Computed values

HSE06 predicts that the Sc-Lu pair (Sc_Hf–Lu_Hf) in m-HfO2 (charge -1, spin 1/2, about C1 symmetry, nucleus: Hf with 7 O at 2.04 to 2.23 Å, 2.2 Å from the atom with the most spin) (remark: this charge is never the stable one; the isotropic part lacks core polarization) has an isotropic ¹⁷⁷Hf hyperfine coupling a of -16.5 MHz and an axial ¹⁷⁷Hf hyperfine coupling b (A∥ = a + 2b) of -0.70 MHz.